First-principles data

We ran HSEsol on a neutral vacancy on the La sublattice (V_La) in LaFe2 [Fd-3m] (24-atom simulation cell) (remark: doubtful) and found that its total magnetic moment per cell is 34.09 μ_B.